crystal & space group & system & theory & result \\
\hline
BaSrCa2S4 & Imma & (110) surface, ending in BaSrCa2S4 over BaSrCa2S4, from the bulk band edges & r2SCAN+rVV10 & electron affinity 2.2 eV \\
L12 HfAl$_3$ & Pm$\bar{3}$m & (110) surface, top layer half a plane of Al, then HfAl & r²SCAN & surface energy 1.5 J/m2 \\
Yb$_2$O$_2$(CN$_2$) & P$\bar{3}$m1 & (0001) surface, top layer O, then Yb & r²SCAN & tensile surface stress averaged over directions 4.8 N/m \\
KCdSb & P4/nmm & vacancy on the potassium sublattice & HSE & transition level above valence band (0/-1) 0.03 eV; transition level below conduction band (0/-1) 0.34 eV \\